formula; symmetry; case; theory; remark; result
MoP (molybdenum phosphide); No. 187; bismuth diffusing by the vacancy mechanism, on Mo's site, paired with a vacancy of Mo; DFT (r2SCAN); "not checked against measurements; a structure wasn't relaxed in its final electronic state"; vacancy–solute binding energy, positive for attraction 0.51 eV
one Zn atom on free-standing monolayer GaSe with one Se vacancy in the upper face; -; -; HSE06+rVV10 on r2SCAN+rVV10 geometries; "the same calculation in r2SCAN+rVV10 missed its lab check; may not be converged; a lower state that displaces an atom of the sheet isn't counted"; "adsorption energy at the most stable site, relative to the isolated atom (positive = bound) 0.72 eV; energy change from an adatom on the pristine sheet to the most stable site -0.55 eV"
AlN (aluminum nitride); No. 186; lattice Al atom given an initial recoil energy, wurtzite structure, bonded to 4 N, 192-atom cell at 0 K, kicked about 3° off [0001], 3° from pointing at a bonded neighbour, on a line that passes 0.1 Å from the N atom 1.9 Å ahead, one trajectory after a recoil of 106 eV; r2SCAN molecular dynamics; -; "PKA kinetic energy at t = 3.28 fs 76.48 eV; PKA kinetic energy at t = 5.07 fs 26.69 eV; PKA kinetic energy at t = 7.03 fs 9.10 eV; PKA kinetic energy at t = 10.82 fs 4.75 eV; PKA kinetic energy at t = 16.02 fs 1.63 eV; PKA kinetic energy at t = 23.92 fs 0.47 eV"
CdS (cadmium sulphide); No. 216; in tension along [100], other stresses relaxed; DFT (r2SCAN); past the first instability in r2SCAN; "relative change in volume ΔV/V0 under 25% tensile strain 4.0 %; relative change in volume ΔV/V0 under 27.5% tensile strain 4.8 %; relative change in volume ΔV/V0 under 30% tensile strain 5.6 %; relative change in volume ΔV/V0 under 32.5% tensile strain 6.5 %; relative change in volume ΔV/V0 under 35% tensile strain 7.5 %; relative change in volume ΔV/V0 under 37.5% tensile strain 8.6 %"
zincblende indium(III) phosphide; -; tungsten incorporated on the indium sublattice (WIn), net spin 2 μB at charge +1 and 1 μB at charge 0; hybrid DFT (HSE06); -; "(+1/0) thermodynamic transition level above the valence band edge 1.19 eV; (+1/0) thermodynamic transition level below the conduction band edge 0.16 eV"
amorphous ternary oxide containing gallium and zinc in a mole ratio of 1 to 1; -; "Ga atom (with a share of the trapped electrons; neighbours O at 1.86, 1.87 and 1.89 Å; nearest metal Ga at 2.58 Å; 2.88 Å from the defect) at interstitial H (charge -1; as a hydroxyl; nearest metals Zn at 2.6 Å, Ga at 2.6 Å, Zn at 2.7 Å, Zn at 2.8 Å and Ga at 2.9 Å)"; HSE06 on r2SCAN geometries; "such values missed their lab check; a learned potential made the glass; metals trap two of the electrons; the sign means little, as η is near 1"; "C_Q(⁷¹Ga) 10.6 MHz; η (EFG) 0.88"
Hf(cyclo[C(CH2)CHCHCHCH]) adsorbed on Hf/N-terminated HfN(100); -; -; r2SCAN+rVV10//rev-vdW-DF2; the same calculation in rev-vdW-DF2 missed its lab check; formation energy, ΔE_form, using solid Hf, CH4 gas and H2 gas as references 6.21 eV
amorphous ternary oxide containing indium and zinc in a mole ratio of 1 to 5; -; "Zn atom (bonded to 4 O; 3.51 Å from the defect) at an O vacancy holding one H (charge -1; as H on metal; the missing O was bonded to 1 In and 3 Zn; nearest metals Zn at 1.9 Å, Zn at 2.0 Å, Zn at 2.1 Å, In at 2.6 Å and Zn at 3.1 Å)"; DFT (r2SCAN); "not checked against measurements; a learned potential made the glass; metals trap two of the electrons, and in HSE06 such forms are almost never as stable as charge +1; without the cell's charged background, about 0.2 eV higher per unit of positive charge; with the core hole its sign may differ"; "initial-state zinc 1s core-electron binding energy minus its mean value in the film without defects -0.30 eV; Zn 1s binding energy shift without final-state effects, relative to the same atom in the absence of the defect -0.07 eV"
KTaO3 (KTO); No. 221; (100) surface plane, cubic perovskite structure, 16.0 Å slab, with a stepped cut in a cell of 5.64 × 5.64 Å, for the O atom 2.02 Å below the outermost atom; DFT (r2SCAN); may depend on the slab's thickness; "QTAIM atomic charge -1.27 e; shortest oxygen-tantalum distance 1.963 Å"
silicon (100)-(2×1) surface whose dimers each carry one NH2 and one H, with NH2 always on the same side of the row; -; etch step (*Si)2(*SiH)Si(NH2) + HBr(g) → (*Si)2SiBr(NH2) + *SiH2 (HBr breaking the Si-Si dimer bond), 1.18 nm² cell; r2SCAN+rVV10; -; "ZPE correction to ETS (referenced to the separated reactants) -0.03 eV; ZPE correction to the reaction energy (separated reactants → product) 0.09 eV"
initially bare monoclinic HfO2(-111), then modified (added HBr: 0.8 per nm²); -; recoil ejection of HfBr from the surface, kick along the outward normal to the group HfBr as a whole with ligands that it shared with its neighbours, which has 6 Hf-O and 2 Br-Hf bonds to the surface and whose Hf lies 2.03 Å below the highest atom, 1.31 nm² cell at 0 K, one trajectory after a recoil of 22.89 eV; r2SCAN molecular dynamics; -; "ΔPE at 116.8 fs 12.53 eV; ΔPE at 142.3 fs 12.62 eV; ΔPE at 169.3 fs 13.29 eV; ΔPE at 200.8 fs 14.73 eV; ΔPE at 233.8 fs 16.02 eV; ΔPE at 269.8 fs 16.36 eV"
bare Ru(0001); -; Ni atom (bonded to 4 C, and to 3 Ru of the surface) of intact adsorbed NiCp2, coverage 0.99 per nm²; PBEsol ΔSCF on r2SCAN+rVV10 geometries; "not checked against measurements; partly dissociated, with a bond stretched by over 18%; less sure for a transition metal in a compound"; Ni 2p3/2 BE shift from Ni with 4 bonded C neighbors in Ni(CO)4 vapor (WF of the adsorbate-free surface added) -4.03 eV
H-passivated 4H-SiC(0001), one H per surface Si, after H→Cl exchange of 1.0 atoms per nm²; -; 0.98 nm² cell; rev-vdW-DF2//r2SCAN+rVV10; "on the hexagonally stacked one of this polytype's two terraces; r2SCAN+rVV10 missed its lab check on level shifts"; ΔE_vac vs. the unmodified surface (referenced to the potential deep in the slab) 0.15 eV
adsorbate-free β-Si3N4(0001) surface; -; "band of the C-C stretch of CH3 bonded to C (mixed with the N-C stretch of CH3 bonded to N; the 2nd highest in wavenumber of 3 such; 2 modes per cell) at the reacting site after the step Hf(NEtMe)4 → Hf(NEtMe)3* + NEtMe*, 1.5 nm² cell"; DFT (PBEsol); "not checked against measurements; the product may have lower forms; rough, from few k-points"; IR intensity per cell summed over both in-plane directions 32 km/mol
ScAl; No. 221; silver diffusing by the vacancy mechanism, on Sc's site, paired with a vacancy of Sc; DFT (r2SCAN); -; "silver Bader net charge in the minimum-energy state -1.24 e; μ(Ag) in the lowest-energy state 0 μB; defect-induced volume change upon relaxation, lowest-energy state -15.3 Å3; d_min(Ag-Al) in the lowest-energy configuration 2.77 Å; d_min(Ag-Sc) in the lowest-energy configuration 3.28 Å"
Ge(111) surface with H termination; -; "reaction SiH3CH3(g) + H* → SiH2CH3* + H2(g) (exchange with a surface group; the two bonds swap partners) at a surface Ge atom, 1.25 nm² cell"; ωB97M-V//r2SCAN+rVV10; not checked against measurements; "Ea (relative to the adsorbed state) 2.60 eV; ETS − E(separated reactants) 2.38 eV; barrier for the back reaction of the adsorbed products 2.73 eV; energetic span of the reaction path, desorption included (largest rise from any state to a later one) 2.60 eV"
held-flat layered hexagonal ZnO with Se on the anion site at 8.33% occupancy; -; stress-free, Zn48O44Se4 cell; r2SCAN+rVV10; not checked against measurements; ΔE vs. wurtzite (B4) 173.7 meV per formula unit
a-InGaZnO (In:Ga:Zn = 2:1:3); -; "In atom (bonded to 5 O; 3.66 Å from the defect) at interstitial H (charge -1; as H on metal; nearest metals Zn at 1.6 Å, Zn at 1.7 Å, Ga at 2.5 Å, Zn at 2.5 Å and Ga at 3.0 Å)"; HSE06 on r2SCAN geometries; "such values missed their lab check, which had only other elements; a learned potential made the glass; usually not the lowest form at this charge"; ¹¹⁵In NMR quadrupolar coupling parameter C_Q 216 MHz
gas-phase reaction of WO2Cl2 with HN(CH3)2 giving WO2(N(CH3)2)Cl and HCl; -; -; PW6B95-D3(BJ)//ωB97X-D3(BJ); the same calculation in ωB97M-V missed its lab check on transition metals' reaction enthalpies; molar reaction enthalpy ΔrH at T = 298 K 9.6 kJ mol⁻¹
amorphous In-Ga-Zn oxide (In:Ga:Zn = 4:1:1); -; In atom (bonded to 6 O at 2.07 to 2.48 Å), defect-free, quenched sample 7; HSE06 on r2SCAN geometries; "such values missed their lab check, which had only other elements; a learned potential made the glass"; ¹¹⁵In NMR quadrupolar coupling parameter C_Q -259 MHz
hexagonal lanthana; No. 164; vacancy-silicon pair (VO–SiLa), charge +1, at a 4-fold site of O, C1 but nearly Cs symmetry, local vibrational mode: the 2nd highest of 3; HSE06 at r2SCAN's lattice; its lab check passed, but had no case like this; harmonic frequency 704 cm-1
ordered Hf0.5Zr0.5O2; No. 7; strontium-nitrogen pair (SrHf–NO), polar orthorhombic phase, Hf and Zr in alternate (001) planes, charge 0, spin 1/2, on the O site with 2 Hf and 1 Zr at a mean 2.11 Å, about C1 symmetry, nucleus: O with 1 N at 1.38 Å, 2 Zr at 2.26 to 2.35 Å and 2 Hf at 2.37 to 2.64 Å, 1.38 Å from the atom with the most spin; r2SCAN on HSE06 geometries; -; "¹⁷O CQ -11.5 MHz; atomic spin population (Voronoi partitioning) 0.150 electrons"
added Pd atom in a-Ru50Zr50; -; relaxed from the largest voids, mean over sites; RPBE on r2SCAN geometries; "not checked against measurements; a learned potential made the glass"; "solution energy relative to bulk Pd -0.65 eV; saddle-point solution energy of the lowest-barrier hop vs. bulk Pd 0.37 eV"
an extra In atom in amorphous Ta50N32O18; -; relaxed from the largest voids, mean over sites; RPBE on r2SCAN geometries; "the same calculation in r2SCAN missed its lab check; a learned potential made the glass; some hops don't start from their lowest state; single hops understate the barrier to diffusion"; "energy barrier of the most facile single hop 2.28 eV; saddle-point solution energy of the lowest-barrier hop vs. bulk In 4.52 eV"
V_O near the a-La2O3/a-SiO2 interface; -; 1.2 Å into the amorphous SiO2 from interface 1, total charge 0, reaction: Si-Si + HF → Si-F + H-Si; hybrid DFT (HSE06); "one path at one site in one model; may include a change elsewhere in the stack; not checked against measurements"; "energy of the reaction-path starting point relative to the neutral site and HF at infinite separation -0.35 eV; relative energy of the transition state (zero: separated neutral site and HF gas molecule) 1.26 eV"
ZnSe (zinc(II) selenide); No. 216; substitutional Na on the Zn site at the Se-core 30° Shockley partial, Burgers vector 1/6⟨112⟩, line along ⟨110⟩, glide plane (111), lowest core structure found, one defect per 16.0 Å of line; DFT (r2SCAN); "not checked against measurements; includes the potential of a charged line, which depends on the cell"; core-site defect level (+1/-1) above bulk Ev 1.07 eV
gaseous MoO2ClBr; -; name: bromochlorodioxomolybdenum; G0W0@ωB97X-D3(BJ)//ωB97X-D3(BJ); not checked against measurements; "electron binding energy of occupied level 13, numbered downward from the highest with degenerate levels taken together 25.5 eV; electron binding energy of occupied level 14, numbered downward from the highest with degenerate levels taken together 29.1 eV"
a Si vacancy with added H near the interface of nitrided SiO2 on 4H-SiC(11-20); -; 2.2 Å into the 4H-SiC from interface 1; HISS; "one site in one model; a nearby site is lower; a lower state of another sort isn't counted; not checked against measurements"; "binding energy Eb referenced to an isolated H atom, positive for a bound state, with the defect charge unchanged at -3 4.56 eV; H removal energy referenced to the free atom at EF = Ev + Eg of 4H-SiC (positive if bound) 4.56 eV"
a-ZnSnO3; -; reaction Sn-O + H2 → Sn-H + H-O of one molecule with one Sn-O bond, at one 1.96 Å bond picked for a low product, with the attacked Sn bonded to 5 O, and the leaving O to 1 Sn and 2 Zn at angles of 110° and 112° to the bond; rev-vdW-DF2 on r2SCAN+rVV10 geometries; "barely checked against measurements; a learned potential made the glass; other bonds change too; probably about 0.2 eV too low, to judge by coupled cluster on molecules; the search is unsure in glasses with a metal; reducing the cations instead may be far more favourable; the attacked bond doesn't fully break"; "ETS (vs. free gas + empty glass) 1.64 eV; Ea (from the molecule's lowest state next to the bond) 0.95 eV"
clean (110) surface of tantalum; -; "O atom (in C5MoO5; bonded to C; one of 2 alike) of the adsorbed product of the step Mo(CO)6 → Mo(CO)5* + CO*, coverage 0.81 per nm²"; PBEsol ΔSCF on r2SCAN+rVV10 geometries; "its lab check passed, but had no case like this; the product may have lower forms; a charge-transfer final state, so the main line may lie higher"; O 1s core-level binding energy relative to EF (calibrated against one experimental peak) 532.33 eV
bare Cu2O(111); -; O atom (bonded to C, and to Cu of the surface) of intact adsorbed acetic acid, coverage 0.81 per nm²; HSE06 ΔSCF on r2SCAN+rVV10 geometries; "not checked against measurements; another termination may be more stable; the surface is metastable, as it has a lower form; includes a rearrangement of the slab"; ΔBE(O 1s) vs. O bonded to C in AcOH(g) -0.15 eV
RuSi (ruthenium monosilicide); No. 221; iron diffusing by the vacancy mechanism, on Si's site, paired with a vacancy of Si; RPBE on r2SCAN geometries; "not checked against measurements; activation energies built on it missed their lab check"; "3D migration barrier 2.81 eV; highest saddle-point energy for solute jumps, relative to the most stable solute–vacancy pair 2.81 eV"